{"compound": "RuCoNi₂Si₈", "space_group": "R3̄m", "system": "at a pressure of 12 GPa", "method": "DFT-r2SCAN", "electronic density of states near the Fermi level (within about 0.4 eV) [states/eV per atom]": 0.224}
{"compound": "Sc2GeTe", "space_group": "P-3m1", "method": "DFT-HSE06", "electronic density of states near the Fermi level (within about 0.4 eV) [states/eV per atom]": 0.468}
{"compound": "Fe₂Rh₅Cu", "space_group": "I4/mmm", "method": "DFT-r2SCAN", "electronic density of states near the Fermi level (within about 0.4 eV) [states/eV per atom]": 1.083, "maximum local spin moment [μ_B]": 3.289}
{"compound": "Ta₂MoWCo₈", "space_group": "P4̄m2", "method": "PBEsol+SOC", "electronic density of states near the Fermi level (within about 0.4 eV) [states/eV per atom]": 1.609}